Task: estimate the r2SCAN+rVV10 result for amorphous Si2N2O with 1.7 NH2, 3.4 OH and 3.4 NH per nm² (remark: one small patch, and a learned potential made the glass; the surface is metastable, as it has a lower form; a thin slab's edges, which may be those of its other face).
Answer: vacuum-aligned VBM energy -5.58 eV

Task: estimate the rev-vdW-DF2 result for free-standing monolayer 1T-SnS2 (remark: such values missed their lab check).
Answer: energy of the top of the valence band, referenced to the vacuum level -6.95 eV

Task: estimate the HSE06//r2SCAN+rVV10 result for amorphous Al2O3 with 7.2 OH per nm² (remark: one small patch, and a learned potential made the glass; the surface is metastable, as it has a lower form; a thin slab's edges, which may be those of its other face).
Answer: vacuum-aligned VBM energy -7.60 eV and conduction band minimum relative to the vacuum level -1.92 eV

Task: estimate the dielectric-dependent range-separated hybrid r2SCAN result for free-standing monolayer MoS2 (2H) under 2% biaxial compression (remark: such values missed their lab check).
Answer: energy of the top of the valence band, referenced to the vacuum level -6.58 eV

Task: estimate the r2SCAN+rVV10 result for hydroxylated monoclinic ZrO2(-111), with 2.3 terminal OH, 2.3 bridging OH and 2.3 H2O per nm² (remark: a thin slab's edges, which may be those of its other face).
Answer: vacuum-aligned VBM energy -6.65 eV and conduction band minimum relative to the vacuum level -2.24 eV

Task: estimate the dielectric-dependent range-separated hybrid r2SCAN result for free-standing monolayer WSi2N4 (remark: such values missed their lab check).
Answer: energy of the top of the valence band, referenced to the vacuum level -5.79 eV

Q: What does r2SCAN+rVV10 give for bare Cu2O(111) (remark: the surface is metastable, as it has a lower form; a thin slab's edges, which may be those of its other face)?
A: The vacuum-aligned VBM energy is -5.16 eV and the conduction band minimum relative to the vacuum level is -4.29 eV.

Q: What does r2SCAN+rVV10 give for GaN(0001), with NH2 on three in four of the top Ga atoms and NH3 on the rest (remark: the slab has an unscreened polarization field; a thin slab's edges, which may be those of its other face)?
A: The vacuum-aligned VBM energy is -5.29 eV and the conduction band minimum relative to the vacuum level is -2.61 eV.

Q: What does r2SCAN+rVV10 give for free-standing monolayer 1T-ZrSe2 (remark: such values missed their lab check)?
A: The energy of the top of the valence band, referenced to the vacuum level is -5.99 eV.

Q: What does r2SCAN+rVV10 give for a free monolayer of h-BN (remark: a thin slab's edges, which may be those of its other face)?
A: The vacuum-aligned VBM energy is -6.03 eV.

Q: What does r2SCAN+rVV10 give for free-standing monolayer 1T-PtSe2 (remark: such values missed their lab check)?
A: The energy of the top of the valence band, referenced to the vacuum level is -5.95 eV.

Task: estimate the rev-vdW-DF2 result for free-standing monolayer antimonene (buckled honeycomb) (remark: such values missed their lab check).
Answer: energy of the top of the valence band, referenced to the vacuum level -4.96 eV